{"compound": "Nb3HfO6", "space_group": "R-3, no. 148", "system": "evaluated at temperature T = 600 K", "method": "r2SCAN", "lattice heat conductivity [W/(m·K)]": 6.0, "monoisotopic lattice thermal conductivity [W/(m·K)]": 6.0, "lattice thermal conductivity at a grain size of 100 nm [W/(m·K)]": 3.5, "thermal diffusivity of the lattice [mm²/s]": 2.2, "volumetric heat capacity at constant volume [MJ/(m³ K)]": 2.76, "anharmonic phonon linewidth as a percentage of phonon frequency (weighted by heat capacity)": 2.2}
{"compound": "Co2BiBP2O10", "space_group": "P21/m, no. 11", "system": "evaluated at temperature T = 600 K", "method": "r²SCAN+U", "lattice thermal conductivity (κl) along [100] [W/(m·K)]": 1.9, "lattice contribution to the b-axis thermal conductivity [W/(m·K)]": 2.0, "lattice thermal conductivity along the c axis [W/(m·K)]": 2.0}